Simulation summary

Calculations on magnesium silicofluoride (P-31c) with r²SCAN+SOC yield a spin splitting of the valence band of 0.00 meV, a k-linear spin-splitting coefficient of the valence band of 0.00 eV Å, a magnitude of the conduction-band spin splitting of 0.00 meV and a conduction band spin splitting parameter αc of 0.00 eV Å.
With r2SCAN, we obtain for Hf3Nb2B6 (Cmmm) a maximum ρλ over the transport axes of 33.0 ×10⁻¹⁶ Ω m².